At the DFT (r2SCAN) level, the Ga–H complex (Ga(Si)–H(i)) in α-quartz silica (P3221) (charge 0, C1 symmetry, local vibrational mode: the only one, mainly a stretch of O-H) shows a wave number within the harmonic approximation of 3524 cm-1, an ω_harm (defect H → D) of 2566 cm-1 and a harmonic wavenumber after ¹⁶O → ¹⁸O isotopic substitution of one oxygen atom 0.98 Å from the defect's hydrogen of 3513 cm-1. According to HISS, N on O's site in amorphous InGaZnO4 (cooled at 3 K/ps) (at an O site originally bonded to Ga at 1.85 Å, Zn at 1.96 Å, In at 2.16 Å, In at 2.38 Å) (remark: a learned potential made the glass; not checked against measurements, and a related check on crystals missed; a single hole may be bound too weakly; one site in one model) has a (0/+) level's depth below the conduction band minimum of 1.15 eV, a (-/0) level's depth below the conduction band minimum of 2.25 eV, a (0/+) level relative to the valence band maximum of 2.35 eV and a (-/0) level relative to the valence band maximum of 1.24 eV.